Q: What does HSE06 give for manganese substituting for molybdenum next to one hydrogen adatom in free-standing monolayer 2H-MoTe2 (remark: the same atoms are lower as another defect; such sites, shapes and spins missed their lab check)?
A: The nearest-neighbour H–Te distance in charge state -1 is 1.69 Å, the height of the H atom above the outermost atomic plane (q = -1) is 1.35 Å, the Bader charge of the H atom in charge state -1 is -0.25 e, the nearest-neighbour Mn–Te distance in charge state -2 is 2.62 Å, the Bader charge of the Mn atom in charge state -2 is 0.86 e and the nearest-neighbour H–Te distance in charge state -2 is 1.70 Å.